Simulation summary

| compound | symmetry | theory | K_0 [GPa] |
|---|---|---|---|
| Sc2RhGa2 | C2/m | DFT-r2SCAN | 103 |